HfCu2Al5 (I4/mmm) by DFT-r2SCAN => ΔEf -0.32 eV atom⁻¹